formula, space group, system, functional, remark, result
alpha-Al2O3, -, "complex formed by a substitutional chlorine impurity at the oxygen site and a substitutional zirconium impurity at the aluminum site, charge +1, spin 1/2, about C1 symmetry", DFT-HSE06, -, net spin on all the Al atoms 0.04 electrons; net spin on all the Cl atoms 0.05 electrons; net spin on all the O atoms 0.23 electrons; net spin on all the Zr atoms 0.68 electrons
AlN, -, "complex formed by a substitutional titanium impurity at the aluminum site and a substitutional zirconium impurity at the aluminum site, charge +1, spin 1/2, about Cs symmetry", PBEsol on HSE06 geometries, -, net spin on all the Al atoms 0.08 electrons; net spin on all the N atoms 0.15 electrons; net spin on all the Ti atoms 0.66 electrons; net spin on all the Zr atoms 0.10 electrons
ordered Hf0.5Zr0.5O2, Pc, "complex formed by a substitutional aluminum impurity at the hafnium site and a substitutional yttrium impurity at the zirconium site, polar orthorhombic phase, Hf and Zr in alternate (001) planes, charge -1, spin 1/2, about C1 symmetry", DD-PBE0 on HSE06 geometries, this charge is never the stable one, net spin on all the Al atoms -0.01 electrons; net spin on all the Hf atoms -0.01 electrons; net spin on all the O atoms 1.03 electrons; net spin on all the Y atoms 0.00 electrons; net spin on all the Zr atoms -0.01 electrons